## hexagonal Tl3ClBr2 (space group P-6m2), +2.4% isotropic strain within the (0001) plane
DFT-PBE results
calculated band gap: 2.1 eV